{"formula": "palladinite (palladium(II) oxide)", "xc": "r2SCAN", "calculated band gap [eV]": 0.00, "observed": "band gap 1.0 eV"}